Calculated properties

- amorphous InGaZnO₄ with a low mass density of 4.75 g cm⁻³, O atom (bonded to 1 In, 1 Ga and 1 Zn at 1.82 to 2.05 Å), defect-free, melt-quenched sample 6: r2SCAN (remark: such values missed their lab check; a learned potential made the glass) C_Q(¹⁷O) 4.36 MHz, asymmetry parameter of the nuclear quadrupole interaction 0.71